Computed values

Q: What does r²SCAN give for the (001) orthorhombic Ga<sub>4</sub>Sr<sub>2</sub>Ba surface (space group Immm) (top layer Sr, then Ga)?
A: The vertical relaxation of surface strontium (negative towards the centre of the slab) is 0.02 Å.

Q: What does r²SCAN give for the (101) surface of beta-MoGe2 (space group I4/mmm) (ending in Ge over Mo)?
A: The vertical relaxation of surface germanium (negative towards the centre of the slab) is -0.08 Å.

Q: What does r²SCAN give for the (001) yavapaiite-type BaGeP<sub>2</sub>O<sub>8</sub> surface (top layer half a layer of Ba, then O)?
A: The vertical relaxation of surface barium (negative towards the centre of the slab) is -0.34 Å.

Q: What does r²SCAN give for the (101) tetragonal MnMoNb<sub>6</sub> surface (space group I4/mmm) (top layer half a layer of Mn, then Nb)?
A: The vertical relaxation of surface manganese (negative towards the centre of the slab) is -0.09 Å.

Task: estimate the r²SCAN result for the (101) surface of Sc4O5 (space group I4/m) (ending in O over Sc, O and Sc).
Answer: vertical relaxation of surface oxygen (negative towards the centre of the slab) -0.17 Å

Task: estimate the r²SCAN result for the (100) monoclinic Hg<sub>2</sub>Ge<sub>2</sub>AsP<sub>3</sub> surface (space group C2) (top layer half a layer of P, then HgGe).
Answer: vertical relaxation of surface phosphorus (negative towards the centre of the slab) 0.10 Å

Task: estimate the r²SCAN result for the (111) orthorhombic IrNiCoTi surface (space group Pmmm) (top layer IrNiCoTi, then IrNiCoTi).
Answer: vertical relaxation of surface iridium (negative towards the centre of the slab) -0.07 Å, vertical relaxation of surface cobalt (negative towards the centre of the slab) -0.03 Å, vertical relaxation of surface titanium (negative towards the centre of the slab) -0.06 Å and vertical relaxation of surface nickel (negative towards the centre of the slab) -0.05 Å

Q: What does r²SCAN give for the (110) half-Heusler PtGdSb surface (top layer PtGdSb, then PtGdSb)?
A: The vertical relaxation of surface antimony (negative towards the centre of the slab) is 0.12 Å, the vertical relaxation of surface gadolinium (negative towards the centre of the slab) is 0.00 Å and the vertical relaxation of surface platinum (negative towards the centre of the slab) is -0.24 Å.

Task: estimate the r²SCAN result for the (110) surface of La5Si4 (space group P41212) (ending in half a plane of La over 2 Si).
Answer: vertical relaxation of surface lanthanum (negative towards the centre of the slab) -0.20 Å

Q: What does r²SCAN give for the (010) orthorhombic Rb<sub>3</sub>AsO<sub>4</sub> surface (space group Pnma) (top layer Rb, then O)?
A: The vertical relaxation of surface rubidium (negative towards the centre of the slab) is -0.22 Å.

Q: What does r²SCAN give for the (110) cubic ZnCo<sub>3</sub>C surface (space group Pm-3m) (top layer half a layer of Co, then CoZnC)?
A: The vertical relaxation of surface cobalt (negative towards the centre of the slab) is -0.18 Å.

Task: estimate the r2SCAN+U result for the (131) CaTi2O4-type Cr<sub>2</sub>MgO<sub>4</sub> surface (top layer half a layer of O, then half a layer of MgO, half a layer of Cr<sub>2</sub>O, half a layer of MgO, half a layer of O and O).
Answer: vertical relaxation of surface oxygen (negative towards the centre of the slab) 0.06 Å